{"formula": "gallium arsenide", "case": "complex of an O dopant on an As site and H in an interstitial position (O_As–H_i), most stable configuration of each charge state", "xc": "r²SCAN", "lowest of the three principal elastic dipole components, charge +2, Fermi level pinned to the VBM (positive = lattice dilation) [eV]": -0.6, "intermediate principal value of the elastic dipole tensor (positive = expansive) for charge state +2, Fermi level at the VBM [eV]": 6.5, "largest principal elastic dipole component, q = +2, Fermi level referenced to and set at the VBM (positive sign for lattice dilation) [eV]": 7.5}
{"formula": "alpha-quartz silica", "case": "complex of a missing Si atom and H in an interstitial position (v_Si–H_i), charge +1, spin 1, about C1 symmetry, nucleus: H with 1 O at 0.96 Å, part of the defect, 2.85 Å from the atom with the most spin", "xc": "r2SCAN on HSE06 geometries", "¹H isotropic hyperfine coupling constant [MHz]": -0.14, "¹H anisotropic hyperfine constant b (A∥ = a + 2b) [MHz]": 3.83, "site spin magnetisation (Voronoi-cell integration) [electrons]": 0.004}
{"formula": "TiI4* dissociation into TiI3* and I* on Si-terminated C54 TiSi2(111) with 8.8 Si adatoms per nm²", "case": "surface cell area 1.36 nm²", "xc": "r2SCAN+rVV10//rev-vdW-DF2", "remark": "the same calculation in rev-vdW-DF2 missed its lab check on clean surfaces' barriers", "ETS − EIS, with the adsorbed reactant as initial state [eV]": 0.13, "ETS relative to the gas-phase reactant [eV]": -0.79}
{"formula": "CH3C(C)C(C)CH(ads) → CH2C(C)C(C)CH(ads) + H(ads) on the Ru(10-11) surface", "xc": "optB88-vdW//rev-vdW-DF2", "remark": "not checked against measurements", "surface reaction energy ΔE, each adsorbate in its own cell [eV]": -0.15}
{"formula": "non-crystalline Si3N4 with 4.3 surface NH2 and 4.3 surface NH per square nanometer", "case": "reaction [C2F3O2]* + Ru(EtCp)2 → EtCp* + [C2F3O2]Ru(EtCp) (Ru(EtCp)2 = bis(ethylcyclopentadienyl)ruthenium) at a full inhibitor layer of CF3COOH (bound by CF3COOH + NH2* → C2O2F3* + NH3; 3.4 per nm²), in-plane cell area 1.16 nm², pressure of the gas 10 Pa", "xc": "transition-state theory on optB88-vdW//r2SCAN+rVV10", "remark": "not checked against measurements; a structure isn't fully relaxed; from a constrained structure, not a true saddle; its edge-sharing tetrahedra may be unusually reactive; one patch of a glass that a learned potential made; other bonds change too; the final products' energy is unknown; the slab has a lower form; with estimated vibrations", "log10 of net reaction events per site per second at 150 °C, disregarding competing reactions": -57.3, "log10 of net reaction events per site per second at 250 °C, disregarding competing reactions": -46.6, "log10 of net reaction events per site per second at 350 °C, disregarding competing reactions": -39.4}
{"formula": "hydroxyl-covered wurtzite ZnO(0001) (bridging OH coverage 5.6 nm⁻²)", "case": "(dimethylamino)trimethylsilane adsorbed, in-plane cell area 1.08 nm², pressure of the gas 10 Pa", "xc": "transition-state theory on r2SCAN+rVV10", "remark": "not checked against measurements; includes a rearrangement of the surface; the polar slab has an unscreened field", "log10(equilibrium coverage) of the molecularly adsorbed species at 250 °C, as a fraction of sites and with reactions neglected": -6.1}
{"formula": "hydroxylated monoclinic HfO2(-111), with 2.3 terminal OH and 2.3 bridging OH per nm²", "case": "reaction O-SiMe2(NMe2)* + H2O → O-SiMe2(OH)* + HNMe2 (co-reactant's ligand exchange; following O-H* + SiMe2(NMe2)2 → O-SiMe2(NMe2)* + HNMe2; the grafted Si is bonded to one O of the surface), 1.31 nm² cell", "xc": "RPBE//r2SCAN+rVV10", "remark": "not checked against measurements", "adsorption energy of the reactant before it reacts (negative values mean binding) [eV]": -0.61, "overall reaction energy, from separated reactants to separated products [eV]": -0.78, "reaction energy at the most stable site found, from separated reactants to separated products [eV]": -1.22, "energy of the adsorbed products relative to the separated reactants, before desorption [eV]": -1.13, "E_des (product) [eV]": 0.35}
{"formula": "RuAl(110) (clean surface)", "case": "surface Ru atom (bonded to 6 Al and 4 Ru, and to N of the adsorbate; 0.1 Å above the adsorbate-free surface's top heavy atom) beside intact adsorbed pyridine, surface coverage 1.00 nm⁻²", "xc": "r2SCAN ΔSCF on r2SCAN+rVV10 geometries", "remark": "its lab check passed, but had no case like this", "EB(Ru 3d5/2) − EB(substrate Ru 3d5/2) [eV]": 0.22, "initial-state component of the Ru 3d5/2 binding energy shift with respect to the substrate line [eV]": 0.33, "Ru 3d5/2 XPS shift due to final-state effects, measured from the substrate's own peak [eV]": -0.11}
{"formula": "reaction of Si(NHSiH3)3-NH2 (SiN cluster model) with liquid water to break the Si-N bond", "case": "associative pathway in pure water, 3 extra explicit H2O", "xc": "ωB97M-V/SMD//B3LYP-D4", "remark": "this method missed its lab check", "electronic energy change on forming the reactant complex from the isolated reactants [kJ mol⁻¹]": -34.5, "electronic energy of the Si–O bond-forming first transition state with respect to the separated reactants [kJ mol⁻¹]": 32.2, "ΔE_elec of the intermediate (adduct) vs. separated reactants [kJ mol⁻¹]": -64.4, "ΔE_elec of the Si–N bond-breaking transition state TS2 vs. separated reactants [kJ mol⁻¹]": -57.4, "electronic energy of the exit-channel complex relative to the separated-reactant asymptote [kJ mol⁻¹]": -79.9}
{"formula": "lead sulfide", "sg": "Fm-3m", "case": "cleavage along the (100) plane, cleaved between atomic layers 2.99 Å apart, each surface terminated by both Pb and S", "xc": "r²SCAN", "rigid-body separation energy E_sep at a crack opening of 0.15 Å [J/m²]": 0.026, "rigid-body separation energy E_sep at a crack opening of 0.3 Å [J/m²]": 0.083, "rigid-body separation energy E_sep at a crack opening of 0.45 Å [J/m²]": 0.152, "rigid-body separation energy E_sep at a crack opening of 0.6 Å [J/m²]": 0.222, "rigid-body separation energy E_sep at a crack opening of 0.8 Å [J/m²]": 0.308, "rigid-body separation energy E_sep at a crack opening of 1.05 Å [J/m²]": 0.397}
{"formula": "cleavage of the Si–C bond in Si(CH2SiH3)(OH)2-CH2SiH3 (model cluster for SiC or SiCO) by aqueous F⁻", "case": "3 additional explicit H₂O, etchant at 1 mol L⁻¹, associative reaction path", "xc": "r2SCAN-D4/SMD//B3LYP-D4", "remark": "this method missed its lab check; the change with temperature is unreliable", "per-bond log10 TST rate (rate in s⁻¹) for 1 M etchant at T = 80 °C": -8.7}
{"formula": "the gas-phase dissociative electron attachment e⁻ + LaCp2 → LaCp⁻ + Cp", "xc": "ωB97M-V//ωB97X-D3(BJ)", "remark": "not checked against measurements", "thermodynamic energy threshold E_thr at 0 K [eV]": 3.69}